Calculations on a LiN$_{2}$U(103) slab (#141) (U termination above N) with r2SCAN meta-GGA yield a surface energy of 1.22 J/m^2.